First-principles data

PBEsol on r2SCAN geometries gives vacancy-assisted vanadium migration in titanium trialuminide (I4/mmm) (starting from V on Al's site and a vacancy of Al, whose lowest pair has V moved to Ti's site, rich limits set by the pure elements or spontaneous vacancies, ignoring other compounds) (remark: the same calculation in r2SCAN missed its lab check; a lower, disordered structure isn't counted; an upper bound; diffusion in real samples may be far faster) a Q with thermal equilibrium vacancies (Ti-rich limit) of 2.95 eV and a Q with thermal equilibrium vacancies (Al-rich limit) of 3.49 eV. RPBE on r2SCAN geometries gives vacancy-assisted Ga migration in Al₃Ni₂ (P3̄m1) (on Al's site, paired with a vacancy of Al, rich limits set by the pure elements or spontaneous vacancies, ignoring other compounds) (remark: the same calculation in r2SCAN missed its lab check; an upper bound; diffusion in real samples may be far faster) a Q with thermal equilibrium vacancies (Ni-rich limit) of 2.42 eV and a Q with thermal equilibrium vacancies (Al-rich limit) of 3.41 eV. optB86b-vdW on r2SCAN geometries gives vacancy-assisted In migration in vanadium nitride (P6̄m2) (on V's site, paired with a vacancy of V, rich limits set by the pure elements or spontaneous vacancies, ignoring other compounds) (remark: the same calculation in r2SCAN missed its lab check; a structure wasn't relaxed in its final electronic state; diffusion in real samples may be far faster) a Q with thermal equilibrium vacancies (V-rich limit) of 6.63 eV and a Q with thermal equilibrium vacancies (N-rich limit) of 3.90 eV. optB86b-vdW on r2SCAN geometries gives Fe migration by the vacancy mechanism in RuSi (Pm-3m) (on Ru's site, paired with a vacancy of Ru, rich limits set by the pure elements or spontaneous vacancies, ignoring other compounds) (remark: the same calculation in r2SCAN missed its lab check; an upper bound; diffusion in real samples may be far faster) a Q with thermal equilibrium vacancies (Ru-rich limit) of 4.89 eV and a Q with thermal equilibrium vacancies (Si-rich limit) of 4.29 eV. optB86b-vdW on r2SCAN geometries gives vacancy-assisted Au migration in AlOs (Pm3̄m) (on Os's site, paired with a vacancy of Os, rich limits set by the pure elements or spontaneous vacancies, ignoring other compounds) (remark: the same calculation in r2SCAN missed its lab check; an upper bound; diffusion in real samples may be far faster) a Q with thermal equilibrium vacancies (Os-rich limit) of 4.14 eV and a Q with thermal equilibrium vacancies (Al-rich limit) of 3.41 eV. PBEsol on r2SCAN geometries gives Cd migration by the vacancy mechanism in TiC (Fm-3m) (on Ti's site, paired with a vacancy of Ti, rich limits set by the pure elements or spontaneous vacancies, ignoring other compounds) (remark: the same calculation in r2SCAN missed its lab check; a lower path may be missing; diffusion in real samples may be far faster) a Q with thermal equilibrium vacancies (Ti-rich limit) of 6.83 eV and a Q with thermal equilibrium vacancies (C-rich limit) of 6.16 eV. optB86b-vdW on r2SCAN geometries predicts that vacancy-assisted Nb migration in rhodium aluminide (Pm3̄m) (on Rh's site, paired with a vacancy of Rh, rich limits set by the pure elements or spontaneous vacancies, ignoring other compounds) (remark: the same calculation in r2SCAN missed its lab check; an upper bound; diffusion in real samples may be far faster) has a Q with thermal equilibrium vacancies (Rh-rich limit) of 5.02 eV and a Q with thermal equilibrium vacancies (Al-rich limit) of 3.29 eV. PBEsol on r2SCAN geometries predicts that vacancy-assisted Ir migration in niobium trialuminide (I4/mmm) (on Al's site, paired with a vacancy of Al, rich limits set by the pure elements or spontaneous vacancies, ignoring other compounds) (remark: the same calculation in r2SCAN missed its lab check; diffusion in real samples may be far faster) has a Q with thermal equilibrium vacancies (Nb-rich limit) of 3.71 eV and a Q with thermal equilibrium vacancies (Al-rich limit) of 4.28 eV. r²SCAN predicts that vacancy-assisted Re migration in dimolybdenum carbide (Pbcn) (on Mo's site, paired with a vacancy of Mo, axes a < c < b, rich limits set by the pure elements or spontaneous vacancies, ignoring other compounds) (remark: this method missed its lab check; diffusion in real samples may be far faster) has a Q with thermal equilibrium vacancies (Mo-rich limit) of 5.06 eV and a Q with thermal equilibrium vacancies (C-rich limit) of 4.80 eV. RPBE on r2SCAN geometries predicts that W migration by the vacancy mechanism in AuAl2 (Fm-3m) (on Al's site, paired with a vacancy of Al, rich limits set by the pure elements or spontaneous vacancies, ignoring other compounds) (remark: the same calculation in r2SCAN missed its lab check; diffusion in real samples may be far faster) has a Q with thermal equilibrium vacancies (Au-rich limit) of 2.04 eV and a Q with thermal equilibrium vacancies (Al-rich limit) of 2.66 eV. r²SCAN gives vacancy-assisted vanadium migration in trimolybdenum silicide (Pm3̄n) (on Mo's site, paired with a vacancy of Mo, rich limits set by the pure elements or spontaneous vacancies, ignoring other compounds) (remark: this method missed its lab check; diffusion in real samples may be far faster) a Q with thermal equilibrium vacancies (Mo-rich limit) of 5.29 eV and a Q with thermal equilibrium vacancies (Si-rich limit) of 4.85 eV. r²SCAN predicts that vacancy-assisted Cd migration in zirconium carbide (Fm3̄m) (on Zr's site, paired with a vacancy of Zr, rich limits set by the pure elements or spontaneous vacancies, ignoring other compounds) (remark: this method missed its lab check; an upper bound; a lower path may be missing; diffusion in real samples may be far faster) has a Q with thermal equilibrium vacancies (Zr-rich limit) of 9.25 eV and a Q with thermal equilibrium vacancies (C-rich limit) of 8.10 eV.